compound & space group & theory & theoretical band-gap energy [eV] \\
\hline
Cu2ScGaO4 & P-3m1 & PBE & 0.9 \\